DFT results

dehydrated amorphous SiO2 with strained, exposed Si sites and 1.4 free OH/nm², surface Si atom (bonded to 3 O, and to O of the adsorbate; 0.9 Å below the adsorbate-free surface's top heavy atom) beside reacted H2O (split into OH (on Si) and H (on O)), at a coverage of 0.69/nm² by r2SCAN+rVV10 (remark: one small patch, and a learned potential made the glass; the surface is metastable, as it has a lower form; other products may be lower) => shortest Si–O bond 1.63 Å, maximum bond distance r_max(Si–O) 1.65 Å, Si–O bond length to the adsorbate 1.63 Å